Crystal & Symmetry & System & Theory & Remark & Result & measured \\
\hline
BiSbSe$_{2}$Te & #12 & sheet, 1 layer thick & PBE0@PBE & - & IP 6.2 eV & - \\
LiSbSeS & #9 & - & hybrid DFT (HSE06) & doubtful: it includes the strain energy of another functional's geometry & energy of mixing ΔE$_{mix}$ (reference states: LiSbS$_{2}$ and LiSbSe$_{2}$, both in space group C2/c) 4.005 meV/atom & - \\
boron nitride (BN) & #42 & sheet, N = 5 layers & GLLB-SC & - & m$_{h}$* (harmonic average over directions) 1.562 m₀ & - \\
MoW$_{2}$Si$_{6}$ & #21 & substitutional vanadium on the W site, 1 of 8 replaced & DFT (LDA) & - & calculated HOMO-LUMO gap 0.000 eV & - \\
(0001) β-silicon nitride surface & - & thickness t = 5.8 Å & PW91 & doubtful: it includes the strain energy of another functional's geometry & surface energy σ 2.6 J/m^2 & Si3N4 (phase not stated): mean surface energy 1.8 J/m² (powder, clean, not oxidised) \\
Al$_{3}$GaB$_{2}$N$_{6}$ & #8 & neutral B vacancy (VB) (site 2 of 2), 36-atom supercell, referenced to the pure elements & SevenNet-l3i5 (machine-learned potential) & - & E$_{f}$ 5.7 eV & - \\
(010) IrGe surface & #62 & thickness t = 7.1 Å & DFT (LDA) & doubtful: it includes the strain energy of another functional's geometry & surface energy σ 1.9 J/m^2 & - \\
NbTaLu$_{2}$O$_{8}$ & #71 & - & DFT-PBEsol & - & ΔH$_{f}$ -3.2 eV/atom & - \\